Computed values

formula & space group & functional & result \\
\hline
ScAlTe & P4/nmm & r2SCAN+rVV10 & share of sunlight that a flat surface absorbs 48 %; plasmonic quality −ε1/ε2 at 800 nm 0.00 \\
CaGe$_{3}$Sb$_{3}$Te & P4/mmm & r²SCAN & share of sunlight that a flat surface absorbs 22 %; plasmonic quality −ε1/ε2 at 532 nm 0.72; reflectance at 532 nm 77 %; transmittance of daylight through a film 10 nm thick 24 %; contrast of the reflectance between polarisations at 532 nm 22 points \\
CaPtGe & Pnma & r²SCAN & share of sunlight that a flat surface absorbs 43 %; plasmonic quality −ε1/ε2 at 633 nm 0.38; reflectance at 633 nm 55 %; transmittance of daylight through a film 10 nm thick 47 % \\
SbTe & Fm-3m & r2SCAN+rVV10 & share of sunlight that a flat surface absorbs 7 %; plasmonic quality −ε1/ε2 at 800 nm 7.71 \\
Lu2NiSn6 & Cmmm & r2SCAN+rVV10 & share of sunlight that a flat surface absorbs 37 %; plasmonic quality −ε1/ε2 at 633 nm 0.23; reflectance at 633 nm 62 %; transmittance of daylight through a film 10 nm thick 19 %; contrast of the reflectance between polarisations at 633 nm 3 points; mean ε2 of the transitions between bands from 800 to 2500 nm 41.2 \\
NbSiSb & P4/nmm & r²SCAN & share of sunlight that a flat surface absorbs 52 %; plasmonic quality −ε1/ε2 at 633 nm 0.00; reflectance at 633 nm 47 %; transmittance of daylight through a film 10 nm thick 20 % \\
LuMg$_{2}$S$_{3}$ & C2/m & r²SCAN & share of sunlight that a flat surface absorbs 66 %; transmittance of daylight through a film 200 nm thick 6 % \\
ZrTa$_{5}$C$_{3}$ & P31m & r²SCAN & share of sunlight that a flat surface absorbs 48 %; plasmonic quality −ε1/ε2 at 450 nm 0.00; reflectance at 450 nm 45 %; contrast of the reflectance between polarisations at 450 nm 2 points \\
LiMgHgIn & F$\bar{4}$3m & r²SCAN & share of sunlight that a flat surface absorbs 31 %; plasmonic quality −ε1/ε2 at 250 nm 3.48; reflectance at 250 nm 82 %; transmittance of daylight through a film 10 nm thick 7 %; contrast of the reflectance between polarisations at 250 nm 0 points; ratio of the second-greatest to the greatest of the three principal plasma energies 1 \\
CaMg$_{2}$Ag & Pnma & r²SCAN & share of sunlight that a flat surface absorbs 20 %; plasmonic quality −ε1/ε2 at 350 nm 1.69; reflectance at 350 nm 66 %; transmittance of daylight through a film 10 nm thick 36 %; contrast of the reflectance between polarisations at 350 nm 8 points; ratio of the second-greatest to the greatest of the three principal plasma energies 0.88 \\
YBiTe & P4/nmm & r²SCAN & share of sunlight that a flat surface absorbs 48 %; plasmonic quality −ε1/ε2 at 633 nm 0.00; reflectance at 633 nm 33 %; transmittance of daylight through a film 10 nm thick 49 % \\
LuRu$_{2}$Si$_{2}$ & I4/mmm & r²SCAN & share of sunlight that a flat surface absorbs 47 %; plasmonic quality −ε1/ε2 at 633 nm 0.00; reflectance at 633 nm 47 %; transmittance of daylight through a film 10 nm thick 31 %; contrast of the reflectance between polarisations at 633 nm 2 points; ratio of the second-greatest to the greatest of the three principal plasma energies 0.81 \\
TiWC2 & R-3m & r²SCAN & share of sunlight that a flat surface absorbs 40 %; plasmonic quality −ε1/ε2 at 633 nm 0.14; reflectance at 633 nm 47 %; contrast of the reflectance between polarisations at 633 nm 6 points; ratio of the second-greatest to the greatest of the three principal plasma energies 1; transmittance of daylight through a film 10 nm thick 37 % \\
YPd$_{2}$Ge$_{2}$ & I4/mmm & r²SCAN & share of sunlight that a flat surface absorbs 41 %; plasmonic quality −ε1/ε2 at 633 nm 0.40; reflectance at 633 nm 55 %; transmittance of daylight through a film 10 nm thick 45 %; contrast of the reflectance between polarisations at 633 nm 24 points; ratio of the second-greatest to the greatest of the three principal plasma energies 0.67 \\
SrPt2Ge2 & P4/nmm & r2SCAN+rVV10 & share of sunlight that a flat surface absorbs 35 %; ratio of the second-greatest to the greatest of the three principal plasma energies 1; mean absorption of a small sphere in water from 400 to 700 nm 29.9 μm² per μm³ \\
Na$_{8}$Pd$_{3}$As & R3m & r²SCAN & share of sunlight that a flat surface absorbs 37 %; plasmonic quality −ε1/ε2 at 633 nm 0.66; reflectance at 633 nm 57 %; transmittance of daylight through a film 10 nm thick 50 %; contrast of the reflectance between polarisations at 633 nm 7 points; ratio of the second-greatest to the greatest of the three principal plasma energies 1 \\
Li4Sr3Mg13P4 & P4/nmm & r²SCAN & share of sunlight that a flat surface absorbs 26 %; plasmonic quality −ε1/ε2 at 532 nm 1.42; reflectance at 532 nm 69 %; transmittance of daylight through a film 10 nm thick 52 %; contrast of the reflectance between polarisations at 532 nm 2 points; ratio of the second-greatest to the greatest of the three principal plasma energies 1 \\
SrCd5Zn2 & Immm & r²SCAN & share of sunlight that a flat surface absorbs 28 %; plasmonic quality −ε1/ε2 at 532 nm 0.75; reflectance at 532 nm 67 %; transmittance of daylight through a film 10 nm thick 25 %; contrast of the reflectance between polarisations at 532 nm 15 points \\
LiMg$_{2}$In & P4/mmm & r²SCAN & share of sunlight that a flat surface absorbs 23 %; plasmonic quality −ε1/ε2 at 250 nm 2.82; reflectance at 250 nm 78 %; transmittance of daylight through a film 10 nm thick 20 % \\
YCdInSn & Pmmm & r²SCAN & share of sunlight that a flat surface absorbs 29 %; plasmonic quality −ε1/ε2 at 532 nm 0.63; reflectance at 532 nm 66 %; transmittance of daylight through a film 10 nm thick 21 %; contrast of the reflectance between polarisations at 532 nm 10 points \\
Hf$_{2}$S$_{3}$ & C2/m & r²SCAN & share of sunlight that a flat surface absorbs 51 %; plasmonic quality −ε1/ε2 at 633 nm 0.77; reflectance at 633 nm 53 %; transmittance of daylight through a film 10 nm thick 66 %; contrast of the reflectance between polarisations at 633 nm 26 points; mean ε2 of the transitions between bands from 800 to 2500 nm 12.5 \\
ZrRuP & Pnma & r²SCAN & share of sunlight that a flat surface absorbs 48 %; plasmonic quality −ε1/ε2 at 633 nm 0.00; reflectance at 633 nm 56 %; transmittance of daylight through a film 10 nm thick 21 %; contrast of the reflectance between polarisations at 633 nm 8 points \\
Hg$_{5}$O & P$\bar{3}$m1 & r2SCAN+rVV10 & share of sunlight that a flat surface absorbs 34 %; plasmonic quality −ε1/ε2 at 633 nm 0.54; reflectance at 633 nm 69 %; transmittance of daylight through a film 10 nm thick 23 %; contrast of the reflectance between polarisations at 633 nm 1 points; ratio of the second-greatest to the greatest of the three principal plasma energies 1 \\
MgZnGe & P4/nmm & r²SCAN & share of sunlight that a flat surface absorbs 49 %; plasmonic quality −ε1/ε2 at 300 nm 1.17; reflectance at 300 nm 73 %; transmittance of daylight through a film 10 nm thick 14 %; contrast of the reflectance between polarisations at 300 nm 0 points; ratio of the second-greatest to the greatest of the three principal plasma energies 1 \\